DFT results

Formula & Symmetry & System & Functional & Remark & Result \\
\hline
MgScNi4 & F-43m & - & LDA & - & density of states N(E) averaged over approximately E$_F$ ± 0.4 eV 0.830 states/eV per atom \\
monoclinic Ta$_2$CaO$_6$ & #12 & - & HSE06 & - & closest atom–atom distance 1.810 Å \\
triclinic Cu$_4$Pt$_3$Fe & #2 & - & r2SCAN & - & density of states N(E) averaged over approximately E$_F$ ± 0.4 eV 0.502 states/eV per atom; spin polarization near the Fermi level -35.75 %; maximum local spin moment 3.256 μB \\
hexagonal IrB & #187 & (11$\bar{2}$0) surface plane, 4.5 Å film & SOGGA & - & E$_{vac}$ − E$_F$ 5.44 eV \\
orthorhombic Zn$_3$Be$_2$SSe$_4$ & #44 & - & PBEsol & - & m$_h$* (harmonic average over directions) 0.365 m0 \\
NbAu2Ag & P4/mmm & (110) surface, 8.1 Å film & r2SCAN & - & surface energy 1.49 J/m² \\
Cs3Rb2AuBiSb & R3m & - & PBEsol & - & formation enthalpy -0.44 eV atom⁻¹ \\
cubic InIr$_2$Mg & #225 & neutral Mg antisite on the In site (Mg$_{In}$), 32-atom cell & r2SCAN & - & average outward relaxation of the first-neighbor shell around the defect -0.022 Å; maximum host-atom displacement 0.022 Å \\
trigonal Pt$_2$Si & #157 & Sb-for-Pt substitution (Sb$_{Pt}$) (11-fold site), 1 in 18 & mBEEF & doubtful: it includes the strain energy of another functional's geometry & energy of substitution 2.37 eV \\
tetragonal Pt$_2$TaMg & #123 & (110) surface plane, 10.1 Å film & PBEsol & - & E$_{vac}$ − E$_F$ 4.52 eV \\
α-GeTe & - & Pb-for-Ge substitution (Pb$_{Ge}$), 1 in 27 & r2SCAN & doubtful: the k-mesh, or the interpolation on it, may be too coarse & cell length c 11.25 Å; mean distance between the dopant and its 6 nearest neighbours 3.209 Å \\
tetragonal Rh$_3$Ti$_2$ & #139 & (001) surface plane, 22.4 Å film & PBEsol & - & density of states N(E) averaged over approximately E$_F$ ± 0.2 eV 0.690 states/eV per atom \\